Calculated properties

Formula & Symmetry & Case & Functional & Remark & Bulk modulus [GPa] \\
\hline
orthorhombic TaRh5 & Cmmm & - & HSE06 & - & 285 \\
Hf4AuGeC2 & P-6m2 & - & PBEsol & - & 170 \\
AuZn5 & P-62m & - & PET-OMat-S (machine-learned potential) & - & 76 \\
tetragonal HfFeBC & P4/nmm & - & PET-OMat-S (machine-learned potential) & not the ground state & 210 \\
SnSi4O9 & C2 & - & HISS & - & 134 \\
V3WC4 & P4/mmm & - & MACE-MPA-0 (machine-learned potential) & - & 343 \\
tetragonal Pt8Li & I4/mmm & on the lattice of Pt8Cu & PBEsol & - & 246 \\
tetragonal Ag6Si & P4/mmm & - & r2SCAN & - & 98 \\
tetragonal CrCuAl & I4mm & - & MACE-MPA-0 (machine-learned potential) & not the ground state; doubtful: it relaxed to a cell whose proportions differ from the given one's by over 8% & 101 \\
orthorhombic Ba4BiI5 & Immm & - & PET-OMAD-S (machine-learned potential) & - & 16 \\
trigonal YbHg2P2 & P-3m1 & - & r2SCAN & - & 63 \\
tetragonal V4Fe4Zn3Cu & I4mm & - & SevenNet-0 (machine-learned potential) & - & 177 \\
Li2UO4 & Cmmm & - & revPBE0 & doubtful: it relaxed to a cell whose proportions differ from the given one's by over 8% & 45 \\
tetragonal Mg2CuAlTe4 & I-42m & - & vdW-DF & - & 36 \\
Ba2ZnAg3Sn4 & P-4m2 & - & PET-OMat-S (machine-learned potential) & - & 47 \\
Cd7STe6 & I-4m2 & - & Stillinger-Weber (force field) & - & 45 \\
orthorhombic Ta4W3Ru & Fmmm & - & MACE-MPA-0 (machine-learned potential) & - & 284 \\
tetragonal Hf2TaVCr8 & P-4m2 & - & PBEsol & - & 228 \\
Hf2MoCo6Al3 & P4/mmm & - & MACE-MPA-0 (machine-learned potential) & doubtful: it relaxed to a cell whose proportions differ from the given one's by over 8% & 189 \\
rhombohedral InGa2Al3As6 & R3 & - & GFN1-xTB (tight binding) & - & 62 \\
tetragonal GdLi2Au3 & P4/mmm & - & PBEsol & - & 69 \\
monoclinic In2Al4N3P3 & Cm & - & MACE-MPA-0 (machine-learned potential) & - & 102 \\
BeHgZn2Te4 & R3m & - & PET-OMAD-S (machine-learned potential) & - & 48 \\
orthorhombic RuW3Ni2Ag2Al8 & Fmmm & - & PBEsol & - & 166 \\